First-principles data

We ran ωB97X-D3(BJ) on gaseous Si(tBu)Cl3 (name: (tert-butyl)trichlorosilane) and found that its stockholder (Hirshfeld) charge on Si is 0.35 e, its tBu group charge (Hirshfeld) is -0.03 e and its Hirshfeld charge per Cl atom is -0.11 e.